DFT results

PBEsol run on Al6P5As in #156 finished: formation energy = -0.55 eV/atom
PBEsol run on InGa4BAs6 in #156 finished: formation energy = -0.11 eV/atom
PBEsol run on Li2CaI4 in #65 finished: formation energy = -1.57 eV/atom
vdW-DF-C09 run on Al5Ge in #65 (remark: doubtful: it includes the strain energy of another functional's geometry) finished: formation energy = 0.05 eV/atom
PBEsol run on W2PtAg in #38 finished: formation energy = 0.31 eV/atom
MACE-MPA-0 (machine-learned potential) run on Ba3Tl2O6 in #139 finished: formation energy = -1.87 eV/atom
PBEsol run on Sr2Pd2Au2Si3Ge in C2 finished: formation energy = -0.67 eV/atom
PBEsol run on InNi2Si2 in #139 finished: formation energy = -0.22 eV/atom